Simulation summary

Task: estimate the HSE06@PBE result for a sheet of WMoSSe3 (space group P21/m) (1 layer) (remark: doubtful).
Answer: electron affinity 3.57 eV

Q: What does r2SCAN give for the MgZnS$_2$ (001) surface (space group Pnma) (6.9 Å thick)?
A: The electron affinity is 3.03 eV.